Simulation summary

SevenNet-l3i5 (machine-learned potential) run on Pb₃SnFe₂ (Fmm2, #42) finished: compression modulus = 81 GPa
DFT (r2SCAN) run on ScGa11Ge6O30 (P1) finished: compression modulus = 174 GPa
r2SCAN+SOC run on Zr3AlC (Cmcm), neutral Al-on-Zr antisite (14-fold site), 30-atom cell finished: electronic density of states near the Fermi level (within about 0.4 eV) = 0.626 states/eV per atom
DFT (PBEsol) run on PtRh₂Ir (R-3m, #166) finished: electronic density of states near the Fermi level (within about 0.2 eV) = 1.276 states/eV per atom, ⟨v_F⟩ = 4.668 10⁵ m/s, arithmetic mean of the Voigt and Reuss shear moduli = 163.6 GPa, VRH Young's modulus = 418.3 GPa, single-crystal elastic constant C11 = 572.3 GPa, single-crystal elastic constant C12 = 206.8 GPa